Calculated properties

We ran one-shot HSE06 on r2SCAN+rVV10 orbitals and geometries on a free-standing (011) film of 12 cation layers cut from monoclinic (P21/c) Hf0.5Zr0.5O2 (Hf and Zr in alternate planes, bare) (remark: not checked against measurements; the k-mesh can miss a band edge) and found that its ionisation energy (mean of both faces) is 7.04 eV, its E_vac − E_CBM averaged over both faces is 1.65 eV and its calculated energy gap (counting any surface states) is 5.39 eV.

When the third transition state in the aqueous cleavage of the Si-C bond of SiF3-CH3 (a cluster model of a low-k organosilicate) by F⁻ (4 further explicit waters, etchant at 1 mol/L, associative path; at this point: Si-C breaks and H transfer) is calculated with ωB97M-V/SMD//B3LYP-D4, the Wiberg bond order (WBO) of the silicon–carbon bond to the leaving group is 0.37, the q_IAO(central Si) is 1.97 e and the intrinsic atomic orbital (IAO) charge of the departing carbon is -0.91 e.

When W5Si3 in I4/mcm (stoichiometric crystal) is calculated with r2SCAN + transition-state theory with r2SCAN vibrations (remark: this method missed its lab check on diffusion in compounds; leaves out a mechanism that could be faster; a lower path may exist), the activation energy for net-transport (non-tracer) diffusion of W along the c axis at 300 °C is 3.50 eV, the log10 D_W (cm²/s) at 100 °C, ∥ c, net transport, not tracer is -48.4, the log10 D_W (cm²/s) at 300 °C, ∥ c, net transport, not tracer is -31.9, the log10 D_W (cm²/s) at 400 °C, ∥ c, net transport, not tracer is -27.4, the pre-exponential factor of the net-transport (non-tracer) diffusion coefficient of W along the c axis is 0.07 cm²/s and the c-axis diffusion activation volume of W for net transport, not tracer diffusion is 0.45 atomic volumes.

When sphalerite-structure ZnO:Mg (41.7 at.% of cations) (fully relaxed, single Zn₂₈Mg₂₀O₄₈ SQS) is calculated with HSE06 on r2SCAN+rVV10 geometries (remark: this method missed its lab check), the calculated energy gap (counting any defect levels) is 3.42 eV.

When an isolated system of one neutral chromium atom and one neutral rhodium atom (most stable electronic state found within the spin-unrestricted approach) is calculated with scalar-relativistic r2SCAN, the N↑ − N↓ at 0.6 Å separation is 3, the N↑ − N↓ at 0.7 Å separation is 3, the N↑ − N↓ at 0.8 Å separation is 3, the N↑ − N↓ at 0.9 Å separation is 3, the N↑ − N↓ at 1 Å separation is 3 and the N↑ − N↓ at 1.1 Å separation is 3.

We ran r2SCAN + Landauer transport on the Σ51 (551)[1-10] symmetric tilt grain boundary in fcc Rh (remark: this method missed its lab check) and found that its RA product is 0.412 fΩ m², its average electron reflection coefficient is 48.7 % and its Landauer conductance per unit area is 1.182 ×10¹⁵ S/m².

When the asymmetric 48.9° grain boundary (1 -4 0)/(-10 -2 7) (Σ51) in L12 Al3Sc is calculated with r2SCAN (remark: not checked against measurements), the interfacial energy of the grain boundary is 1.14 J/m².

When a threefold-coordinated Si atom bonded to two O and one Si near the interface of SiO₂ on Si₀.₇₅Ge₀.₂₅(110) strained to the in-plane lattice constant of Si (1.4 Å into the amorphous SiO2 from interface 1, total charge 0, reaction: Si• + NH3 → Si-NH2 + H) is calculated with LC-ωPBE + transition-state theory with a kT/h prefactor (remark: one path at one site in one model; the released atom ends up bonded, not free; an end point may not be fully relaxed; more than one step, with one saddle converged; not checked against measurements), the log10 k_f (k_f in s⁻¹, ZPE-corrected) at 125 °C is 10.8 and the log10 k_f (k_f in s⁻¹, ZPE-corrected) at 400 °C is 11.9.

When the reaction O-[C6H15Si]* + HfCp(NMe2)3 → O-Hf(C5H5)(NMe2)2* + [C6H15Si]NMe2 (HfCp(NMe2)3 = (cyclopentadienyl)tris(dimethylamido)hafnium) at a full inhibitor layer of butyl(dimethylamino)dimethylsilane (bound by SiMe2(nBu)(NMe2) + H* → SiC6H15* + C2H7N; 2.1 per nm²), less one molecule per cell, on a-SiO₂ (4.1 OH/nm²) (slab cell with a surface area of 1.45 nm²) is calculated with r2SCAN+rVV10 (remark: not checked against measurements; from a constrained structure, not a true saddle; one patch of a glass that a learned potential made; the slab has a lower form), the TS energy relative to separated reactants is 0.81 eV and the ΔE‡ (from the adsorbed state) is 1.85 eV.

When the gas-phase reaction AsH2(CF3) → AsH + CHF3 is calculated with PBE0-D3(BJ) (remark: not checked against measurements), the ΔH_298K for the reaction is 113.6 kJ/mol and the entropy change of the reaction at 298 K and 1 bar is 141 J/(mol K).

We ran CCSD(T)//ωB97X-D3(BJ) on the electron-attachment-induced cleavage of vapor-phase TaFCl₂ into neutral TaFCl and the atomic chlorine anion (remark: not checked against measurements; a ground state's spin is unsure) and found that its 0 K thermochemical threshold energy is 1.33 eV.

We ran HSE06 on r2SCAN+rVV10 geometries on Sc-doped wurtzite AlN with Sc on 33.3% of cation sites (film orientation (0001), biaxial strain +3%, one Al₃₂Sc₁₆N₄₈ SQS, switching path: uniform, via layered hexagonal) (remark: not checked against measurements) and found that its polarisation switching barrier is 65.4 meV per formula unit.

When the reaction Hf(PEt3)2* + 4 Cl* → Hf vacancy + HfCl4(PEt3)2(g) at a top Hf atom (originally bonded to 4 O and 3 Cl) on chlorinated monoclinic HfO2(-111), with 9.2 Cl per nm² (1.31 nm² cell) is calculated with HSE06-D3(BJ)//r2SCAN+rVV10 (remark: not checked against measurements; crowded by its periodic images; includes the strain of a crowded layer; may include a rearrangement of the surface), the E_des(etch product) is 2.58 eV.

When the transition state of the gas-phase reaction Mo(MeCp)(CO)(NO) + cyclo[NHSiH2NHSiH2] → MoH(cyclo[NSiH2NHSiH2])(MeCp)(CO)(NO) (singlet path; second reactant: a molecular model of a silazane ring of two Si; surface modeled: silicon nitride) is calculated with ωB97X-D3(BJ), the H···N separation in the bond undergoing cleavage is 1.52 angstrom, the Mayer bond order of the breaking H–N bond is 0.17, the forming Mo–H bond length is 1.72 angstrom, the Mayer bond order of the forming Mo-H bond is 0.56, the forming Mo–N bond length is 2.13 angstrom and the Mayer bond order of the forming Mo-N bond is 0.50.

We ran r2SCAN-D4//ωB97X-D3(BJ) on dissociative electron attachment to gas-phase Mo(NH₃) giving Mo⁻ + NH₃ (remark: not checked against measurements; a ground state's spin is unsure) and found that its 0 K thermochemical threshold energy is -0.10 eV.

We ran r2SCAN+rVV10//rev-vdW-DF2 on Cu(CH3) adsorbed on Al-terminated θ-CuAl2(001) (remark: the same calculation in rev-vdW-DF2 missed its lab check) and found that its formation energy, ΔE_form, using solid Cu, CH₄ gas and H₂ gas as references is 0.85 eV.

When wurtzite AlN with Li on 2.08% of the cation sites and Ti on 4.17% of the cation sites (stress-free, one quasi-random Al45Ti2LiN48 cell) is calculated with r2SCAN+rVV10, the average Born effective charge of N perpendicular to the c axis is -2.55 e and the mean transverse (Born) effective charge Z*_T of N for displacement and polarization along c is -2.72 e.

When the intermediate in the aqueous cleavage of the Si-N bond of Si(OH)2-NH in the ring Si(OH)2NH(SiH2NH)3 (a cluster model of silicon nitride) by H3PO4 (3 further explicit waters, etchant at 1 mol/L, associative path; at this point: adduct) is calculated with ωB97M-V/SMD//B3LYP-D4, the Wiberg bond order (WBO) of the silicon–nitrogen bond to the leaving group is 0.41, the q_IAO(central Si) is 1.79 e and the intrinsic atomic orbital (IAO) charge of the departing nitrogen is -0.94 e.

We ran HSE06 on a substitutional nitrogen impurity (N_O) in an amorphous oxide of In and Ga in the atomic ratio 1:1 (averaged over 3 sites where the replaced O was coordinated by 2 In and 1 Ga) (remark: a learned potential made the glass; not checked against measurements, and a related check on crystals missed; the RPA puts such levels lower in energy) and found that its (+/−) thermodynamic transition level below the conduction band edge is 0.91 eV.

When Co dissolved in Zr in P6₃/mmc is calculated with optB86b-vdW on r2SCAN geometries (remark: the same calculation in r2SCAN missed its lab check; this route is in doubt), the equilibrium E_a for interstitial diffusion, from the ground-state site is 0.36 eV.

When the band of the Si-Cl stretch of Cl bonded to Si (mixed with the motion of the slab's own bonds; one mode per cell) at the reacting site after the step Si-H* + HfCl4 → Si-Cl* + HfHCl3 on Si(100)-(2×1), with one H on each dimer atom (1.2 nm² cell) is calculated with r2SCAN+rVV10 (remark: the product may have lower forms), the harmonic frequency ω is 523 cm^-1.

When ScSi in Cmcm (0.2 at.% excess Sc) is calculated with RPBE + dilute-defect thermodynamics (remark: the same calculation in r2SCAN missed its lab check on diffusion in compounds), the E_a,eff(V_Sc, ∥b, 300 °C), formation + migration is 6.15 eV, the total effective activation energy Q_b for diffusion parallel to the b axis by the Sc antisite/vacancy defect pair at 300 °C, sum of formation and migration terms is 3.45 eV and the sum of effective formation and migration energies for Sc interstitial diffusion along b at 300 °C is 5.52 eV.

When the breaking of the Ge-Ge bond by HF in aqueous solution (SiGe modeled as the cluster Ge(SiH₃)₂(OH)-GeH₃) (microsolvated by 3 additional H2O, c(etchant) = 1 mol/L, direct path without an adduct) is calculated with PBE0-D3(BJ)/SMD//B3LYP-D4 (remark: this method missed its lab check; ωB97M-V's barriers for Ge and SiGe are far above those from measured etch rates), the ΔG‡(25 °C, largest rise from reactants or any earlier minimum) is 139.1 kJ/mol and the lg(k/s⁻¹) per bond from Eyring theory at 25 °C and c(etchant) = 1 mol/L is -11.6.

We ran r2SCAN + T-matrix and Boltzmann transport on H replacing N in c-BN (defect charge +2, carrier-phonon scattering not included) (remark: this method missed its lab check on dopants that give free carriers; the defect's scattering is probably a little low) and found that its number density of defects degrading the 300 K lattice thermal conductivity by 10% is 4.5e+18 cm⁻³ and its number density of defects degrading the 300 K lattice thermal conductivity by 50% is 6.7e+19 cm⁻³.